Crystal	System	Method	Remark	net number of Ir atoms deposited per unit area per cycle at 100 °C [atoms/nm²]	net number of Ir atoms deposited per unit area per cycle at 200 °C [atoms/nm²]	net number of Ir atoms deposited per unit area per cycle at 300 °C [atoms/nm²]	net number of Ir atoms deposited per unit area per cycle at 400 °C [atoms/nm²]
AB-type thermal ALD process for Ir on Ir(111) (A = Ir(butadiene)Cp, B = (CH3)2NNH2)	doses: 10 Pa for 2 s then 100 Pa for 10 s, with 5 s purges	a mean-field microkinetic model on optB88-vdW//rev-vdW-DF2 (worse than guessing on published processes)	this model missed its lab check; the model has no sink for the precursor's carbon, so any that stays limits growth; no growth of Ir, with solid C favoured; that may be false, as this functional puts deposition too far uphill	0.00	0.00	0.00	0.00